With r²SCAN, we obtain for Fe12GaSi3 (R-3m) a volume of 11.4 A^3/atom. Calculations on Ag$_{2}$SbCl$_{8}$ (C2/m) with r2SCAN+rVV10 yield a volume of 26.1 A^3/atom. With r²SCAN, we obtain for Nb2Co2Ga (Immm) a volume of 14.2 A^3/atom. With r²SCAN, we obtain for Ba3Pd7Ag2 (R-3m) a volume of 20.9 A^3/atom. Calculations on C$_{16}$H$_{17}$IO$_{3}$ (P-1) with r2SCAN+rVV10 yield a volume of 9.7 A^3/atom. Calculations on Mg$_{2}$RhPt$_{3}$Si$_{4}$ (P-4m2) with r²SCAN yield a volume of 16.0 A^3/atom. Calculations on τ-boride Ta$_{2}$Ni$_{21}$B$_{6}$ with r²SCAN yield a volume of 9.8 A^3/atom. Calculations on Ag$_{2}$BeSiSe$_{4}$ (I-4) with r²SCAN yield a volume of 22.3 A^3/atom. With r²SCAN, we obtain for Pt$_{8}$Zn (I4/mmm) a volume of 15.1 A^3/atom. With r2SCAN+rVV10, we obtain for La$_{4}$BiAsS$_{2}$ (P2/m) a volume of 29.0 A^3/atom. Calculations on Pa$_{2}$RhC$_{2}$ (I4/mmm) with r²SCAN yield a volume of 15.8 A^3/atom. Calculations on Sc$_{4}$CuAl$_{12}$ (Im-3m) with r²SCAN yield a volume of 17.0 A^3/atom. Calculations on Ti$_{9}$Te$_{16}$ (P2/m) with r2SCAN+rVV10 yield a volume of 26.4 A^3/atom. Calculations on Sm$_{3}$Co$_{2}$Ge$_{4}$ (C2/m) with r²SCAN yield a volume of 19.7 A^3/atom. Calculations on Sc$_{3}$Ni$_{4}$As$_{4}$ (Immm) with r²SCAN yield a volume of 14.8 A^3/atom. Calculations on C14H13N3O2S (P-1) with r2SCAN+rVV10 yield a volume of 9.4 A^3/atom. Calculations on Mo2MnFe5B2 (P4/mbm) with r²SCAN yield a volume of 10.8 A^3/atom. Calculations on Ir$_{4}$PtGa$_{5}$ (P4/mmm) with r²SCAN yield a volume of 14.1 A^3/atom. With r²SCAN, we obtain for tricalcium tellurate (R-3) a volume of 14.1 A^3/atom. With r2SCAN+rVV10, we obtain for YInS3 (Ama2) a volume of 27.1 A^3/atom. Calculations on Hf$_{8}$Pd$_{3}$Ag (P4/mmm) with r²SCAN yield a volume of 19.6 A^3/atom. Calculations on K$_{2}$TlSc$_{3}$F$_{12}$ (R-3m) with r²SCAN yield a volume of 17.9 A^3/atom. With r2SCAN+rVV10, we obtain for Li$_{2}$CeNdSe$_{4}$ (P2/m) a volume of 24.8 A^3/atom. With r2SCAN+rVV10, we obtain for GdAlCl$_{6}$ (C2) a volume of 26.2 A^3/atom.